At the MS0 level, V_S^× (6-fold site) in AgLaBaS3 (P2_1/m, monoclinic) (24-site supercell, all Δμ = 0 relative to the elemental phases) (remark: doubtful: it includes the strain energy of another functional's geometry) shows a formation enthalpy of 3.42 eV.
According to hybrid DFT (HSE06), the (11-20) surface of IrRhNi2Al4 (R-3m) (10.4 Å film) has a computed energy band gap of 0.00 eV.
According to optB88-vdW, the (001) surface of Co3Ni (Pmmn) (12.8 Å film) has a N(E) within ~0.2 eV of E_F of 0.878 states/eV per atom, a spin polarization near the Fermi level of -62.85 % and a maximum spin magnetic moment on a single atom of 1.782 μB.
According to r2SCAN+D3(BJ), VBr2I (Cmcm, orthorhombic) has a maximum spin magnetic moment on a single atom of 1.953 μB.
At the HSE12 level, Ag4Pd4CaSr3 (Pmm2, orthorhombic) shows a N(E) within ~0.4 eV of E_F of 0.253 states/eV per atom and a CaPdAg–SrPdAg mixing energy (Imma endmembers as reference) of 0.643 meV/atom.
According to DFT (PBEsol), V_Gd^× in InGdO3 (Pnma, orthorhombic) (supercell of 40 atoms) has a computed largest gap near E_F of 2.495 eV and a computed occupied-unoccupied gap of 0.000 eV.
At the SCAN+rVV10 level, Rh_Mg in chalcopyrite MgSiAs2 (I-42d, tetragonal) (on 1 of 16 sublattice sites) (remark: doubtful: it includes the strain energy of another functional's geometry) shows a substitutional energy of 2.19 eV.
At the r2SCAN+D3(BJ) level, Al_i^× in AlGaSc2N4 (Pm, monoclinic) (32-site supercell, all Δμ = 0 relative to the elemental phases) shows a formation enthalpy of 3.87 eV.
According to DFT (r2SCAN), Zn6Y2Ge3(10-10) surface (P-62m, hexagonal) (film thickness 12.9 Å) has a mean distance to the closest neighbouring atom of 2.589 Å, a film thickness (nucleus to nucleus) of 11.63 Å and a smallest interatomic separation of 2.462 Å.
According to HISS, ordered Cd0.5Hg0.5S(110) surface (I-42d, tetragonal) (film thickness 4.1 Å) has a computed energy band gap of 2.88 eV.
According to DFT (PBEsol), Co_Ir (next to 4 Ir and 4 Ni) in Ni5Ir5La2 (Pmmm, orthorhombic) (on 1 of 10 sublattice sites) has a substitutional energy of 0.61 eV.
According to hybrid DFT (HSE06), Au_Ta in TaSi2 (P3_112, trigonal) (on 1 of 9 sublattice sites) has a N(E) within ~0.4 eV of E_F of 0.239 states/eV per atom.